{"compound": "adsorbed Pd6 cluster on an α-cristobalite SiO2(101) slab with areal densities of 2.4 nm⁻² for OSi(CH3)3 and 2.4 nm⁻² for OH", "system": "unreacted with the surface", "method": "r2SCAN+rVV10", "remark": "this method missed its lab check; may include a change of the surface itself; an atom lies within the surface; the flat form may be barely stable, or a saddle; the flat form isn't level", "energy change on going from the flat-lying to the heaped or upright form [eV]": -3.93}
{"compound": "Mg_2 adsorbed on pristine β-Si3N4(0001)", "system": "unreacted with the surface", "method": "DFT-PBEsol", "remark": "the same calculation in r2SCAN+rVV10 missed its lab check; the surface is metastable, as it has a lower form", "energy change on going from the flat-lying to the heaped or upright form [eV]": 3.01}
{"compound": "Ta_6 cluster supported on a MoTe2 monolayer", "system": "unreacted with the surface", "method": "r2SCAN+rVV10", "remark": "this method missed its lab check; the program warned about an electronic state; the flat form isn't level", "energy change on going from the flat-lying to the heaped or upright form [eV]": -3.23}